Calculated properties

the reaction MoO(acac)2* → Mo(acac)2* + O* on Mo(321), acac: acetylacetonate by harmonic transition-state theory on r2SCAN+rVV10//rev-vdW-DF2 (remark: the same calculation in rev-vdW-DF2 missed its lab check on barriers) -> log10 of the forward rate constant in s⁻¹ (200 °C) 7.9, log10 of the forward rate constant in s⁻¹ (300 °C) 8.8, log10 of the forward rate constant in s⁻¹ (400 °C) 9.5, log10 of the backward rate constant in s⁻¹ (300 °C, per site at unit coverages) 8.1
reaction Ru(C6H6)(chd)* → Ru(chd)* + C6H6* on Ru(0001) precovered with 3.8 NH per nm², 1.59 nm² cell, chd: 1,3-cyclohexadiene by harmonic transition-state theory on RPBE//rev-vdW-DF2 (remark: the path may rise further; only an estimate, as no saddle converged; may be too fast, as any rise to the separated fragments isn't counted; the reactant is unbound in this method, so this means little) -> log10 of the forward rate constant in s⁻¹ (200 °C) 3.0, log10 of the forward rate constant in s⁻¹ (300 °C) 4.7, log10 of the forward rate constant in s⁻¹ (400 °C) 5.8